According to r²SCAN, an interstitial O defect in the near-interface region of a SiO2/4H-SiC(1-100) stack (0.0 Å into the 4H-SiC from interface 2, bonded to 1 C + 1 Si at charge +1, bonded to 2 Si at charge -2) (remark: one site in one model; a metastable level in HSE06; its rebonding leaves an atom further out short of a bond; its depth differs with its charge; the same calculation in HSE06 missed its lab check) has an E_t − E_v (0/-1), 4H-SiC of 2.37 eV.